compound & system & functional & remark & result \\
\hline
pristine TiN(100) & tris(methylcyclopentadienyl)yttrium adsorbed, 1.16 nm² supercell, gas pressure 10 Pa & transition-state theory on optB88-vdW//r2SCAN+rVV10 & not checked against measurements & log10(equilibrium coverage) of the molecularly adsorbed species at 250 °C, as a fraction of sites and with reactions neglected -3.5 \\
clean Ru(10$\bar{1}$0) surface & tetrakis(dimethylamido)hafnium adsorbed on a full inhibitor layer of (dimethylamino)trimethylsilane (bound by SiMe3(NMe2) → SiC5H14N* + ½ H2; 2.2 per nm²), less one molecule per cell,, 0.92 nm² supercell, gas pressure 10 Pa & transition-state theory on r2SCAN+rVV10 & not checked against measurements; crowded by its periodic images; its electronic state is in doubt; r2SCAN+rVV10's magnetism here may be an artefact; with estimated vibrations & log10(equilibrium coverage) of the molecularly adsorbed species at 250 °C, as a fraction of sites and with reactions neglected -3.1 \\
bare amorphous HfO$_{2}$ surface & bis(ethylcyclopentadienyl)ruthenium adsorbed on a full inhibitor layer of aniline (bound by aniline → C6H6N* + H*; 1.7 per nm²), 1.19 nm² supercell, gas pressure 10 Pa & transition-state theory on HSE06-D3(BJ)//r2SCAN+rVV10 & not checked against measurements; crowded by its periodic images; one patch of a glass that a learned potential made; with estimated vibrations & log10(equilibrium coverage) of the molecularly adsorbed species at 250 °C, as a fraction of sites and with reactions neglected -3.7 \\
clean W(110) surface & (cyclopentadienyl)tris(dimethylamido)hafnium adsorbed on a full inhibitor layer of butanethiol (bound by BuSH → C4H9S* + ½ H2; 6.1 per nm²), 1.48 nm² supercell, gas pressure 10 Pa & transition-state theory on rev-vdW-DF2//r2SCAN+rVV10 & not checked against measurements; with estimated vibrations & log10(equilibrium coverage) of the molecularly adsorbed species at 250 °C, as a fraction of sites and with reactions neglected -11.6 \\
clean Cu(111) surface & HfCl4 adsorbed on a full inhibitor layer of phenol (bound by phenol → C6H5O* + ½ H2; 4.7 per nm²), 1.48 nm² supercell, gas pressure 10 Pa & transition-state theory on rev-vdW-DF2//r2SCAN+rVV10 & not checked against measurements; with estimated vibrations & log10(equilibrium coverage) of the molecularly adsorbed species at 250 °C, as a fraction of sites and with reactions neglected -10.1 \\
amorphous SiO2 with 4.1 OH per nm² & MoO2Cl2 adsorbed on a full inhibitor layer of (dimethylamino)dimethyl(octyl)silane (bound by SiMe2(nOct)(NMe2) + H* → SiC10H23* + C2H7N; 2.8 per nm²), 1.45 nm² cell, gas at 10 Pa & transition-state theory on HSE06-D3(BJ)//r2SCAN+rVV10 & not checked against measurements; one patch of a glass that a learned potential made; the slab has a lower form; with estimated vibrations & log10(equilibrium coverage) of the molecularly adsorbed species at 400 °C, as a fraction of sites and with reactions neglected -7.4 \\
molybdenum (110) surface with an ordered (2×1) oxygen adlayer in three-fold hollows at half-monolayer coverage & bis(ethylcyclopentadienyl)ruthenium adsorbed, 1.12 nm² supercell, gas pressure 10 Pa & transition-state theory on optB88-vdW//r2SCAN+rVV10 & not checked against measurements & log10(equilibrium coverage) of the molecularly adsorbed species at 250 °C, as a fraction of sites and with reactions neglected -2.8 \\
amorphous MoO3 with 4.1 OH per nm² (a model of molybdenum's native oxide), carrying the product of O-H* + Mo(NtBu)2(NMe2)2 → O-Mo(NtBu)2(NMe2)* + HNMe2 & H2 adsorbed, 1.46 nm² cell, gas at 10 Pa & transition-state theory on rev-vdW-DF2//r2SCAN+rVV10 & not checked against measurements; one patch of a glass that a learned potential made & log10(equilibrium coverage) of the molecularly adsorbed species at 250 °C, as a fraction of sites and with reactions neglected -7.7 \\
Si(100)-(2×1) surface with one OH and one H per dimer and all OH groups aligned on one side of the row & MoOCl4 adsorbed, 1.18 nm² supercell, gas pressure 10 Pa & transition-state theory on HSE06-D3(BJ)//r2SCAN+rVV10 & not checked against measurements; an electron probably moves on adsorption; its electronic state is in doubt & log10(equilibrium coverage) of the molecularly adsorbed species at 250 °C, as a fraction of sites and with reactions neglected -0.6 \\
amorphous Si$_{3}$N$_{4}$ with 4.3×10¹⁴ cm⁻² NH$_{2}$ and 4.3×10¹⁴ cm⁻² NH & tetrakis(dimethylamido)hafnium adsorbed on a full inhibitor layer of pinacolborane (bound by HBpin + H* → BC6H12O2* + H2; 1.7 per nm²), less one molecule per cell,, 1.16 nm² supercell, gas pressure 10 Pa & transition-state theory on ωB97M-V//r2SCAN+rVV10 & not checked against measurements; crowded by its periodic images; one patch of a glass that a learned potential made; the slab has a lower form; with estimated vibrations & log10(equilibrium coverage) of the molecularly adsorbed species at 250 °C, as a fraction of sites and with reactions neglected -6.3 \\
a-Al$_{2}$O$_{3}$ (7.2 OH/nm²) & MoO2Cl2 adsorbed on a full inhibitor layer of octylphosphonic acid (bound by OctPO3H2 → OctPO3H2*; 4.5 per nm²), less one molecule per cell,, 1.11 nm² supercell, gas pressure 10 Pa & transition-state theory on ωB97M-V//r2SCAN+rVV10 & not checked against measurements; one patch of a glass that a learned potential made; the reference layer relaxed to a lower form; the slab has a lower form; with estimated vibrations & log10(equilibrium coverage) of the molecularly adsorbed species at 400 °C, as a fraction of sites and with reactions neglected -5.5 \\
amorphous TiO2 with 4.1 OH per nm², carrying the product of O-H* + Mo(cht)(CO)3 → O-Mo(CO)3(cht·H)* & H2 adsorbed, 1.46 nm² cell, gas at 10 Pa & transition-state theory on rev-vdW-DF2//r2SCAN+rVV10 & not checked against measurements; one patch of a glass that a learned potential made & log10(equilibrium coverage) of the molecularly adsorbed species at 250 °C, as a fraction of sites and with reactions neglected -9.0 \\